Task: estimate the EAM (force field) result for CoPd3Fe3 (space group R3m).
Answer: bulk modulus B_0 168 GPa

Q: What does DFT-PBEsol give for cubic La₆YSe₈ (space group No. 225)?
A: The bulk modulus B_0 is 66 GPa.

Task: estimate the PET-OMAD-S+D3(BJ) (machine-learned potential) result for In2SeS (space group P21/m).
Answer: bulk modulus B_0 35 GPa

Task: estimate the MACE-MPA-0 (machine-learned potential) result for hexagonal CrNi₃ (space group No. 194) (remark: not the ground state).
Answer: bulk modulus B_0 193 GPa